| Compound | Case | Functional | Remark | Energy barrier measured from the isolated adsorbed reactants [eV] |
|---|---|---|---|---|
| reaction MoCp(CO)2(NO)* + O* → Mo(cyclo[CCHCHCHCH])(CO)2(NO)* + OH* on Mo(110) | - | RPBE//rev-vdW-DF2 | a much lower path may exist; further bonds break past the saddle | 2.67 |
| surface step C2H5* + O* → C2H4* + OH* on the (110) face of tungsten | - | RPBE//rev-vdW-DF2 | - | 1.37 |
| the reaction CH3C(C)C(C)CH* + O* → CH2C(C)C(C)CH* + OH* on Ru(10-11) | - | optB88-vdW//rev-vdW-DF2 | the same calculation in rev-vdW-DF2 missed its lab check; the barrier may be too low, as DFT didn't follow the whole path | 1.29 |
| the reaction Rh(acac)2* + H* → Rh(acac)* + Hacac* on Al/Rh-terminated RhAl(110) | Hacac: acetylacetone (enol), acac: acetylacetonate | RPBE//rev-vdW-DF2 | the barrier may be far too high, as the path may not begin at the reactant's lowest pose; only an estimate, as no saddle converged | 1.11 |
| the reaction IrCl3* + Zn* → IrCl2* + ZnCl* on Ir(111) | - | optB88-vdW//rev-vdW-DF2 | the same calculation in rev-vdW-DF2 missed its lab check; the saddle is only one stage's, and another may be higher; DFT didn't follow the whole path | 0.05 |
| the reaction Rh(EtCp)(CO)2* + O* → Rh(CO)2* + cyclo[C(CH2CH3)(O)CHCHCHCH]* on Rh(111) | - | RPBE//rev-vdW-DF2 | the saddle is only one stage's, and another may be higher; DFT didn't follow the whole path | 2.42 |
| the reaction Al(CH3)2* + CuCl* → Al(CH3)2Cl* + Cu* on Cu(111) | - | RPBE//rev-vdW-DF2 | the path may rise further; a lower minimum lies just before the saddle; only an estimate, as no saddle converged | 0.02 |
| adsorbed Ta(C2H5)(CH3)3Cl + adsorbed H → adsorbed Ta(CH3)3Cl + adsorbed C2H6 on Al-terminated Al3Ta(110) | - | RPBE//rev-vdW-DF2 | a lower minimum lies just before the saddle; only an estimate, as no saddle converged | 0.38 |
| TaNBr4* + H* → TaNBr3* + HBr* on the N-terminated ε-TaN(10-11) surface | - | rev-vdW-DF2 | this method missed its lab check; close to its periodic image, so may depend on the cell's size; the barrier may be far too high, as the path may not begin at the reactant's lowest pose; only an estimate, as no saddle converged | 3.34 |
| surface step CH3N(C)CHCN(CH2)CH3* + O* → CH3N(C)CHCN(CH)CH3* + OH* on the (0001) face of cobalt | - | RPBE//rev-vdW-DF2 | - | 1.09 |
| H* + MoCl2* → HCl* + MoCl* on Si-terminated tetragonal MoSi2(112) | - | RPBE//rev-vdW-DF2 | - | 1.67 |
| surface step CHCHCHC* + O* → CCHCHC* + OH* on the (111) face of nickel | - | rev-vdW-DF2 | this method missed its lab check | 1.44 |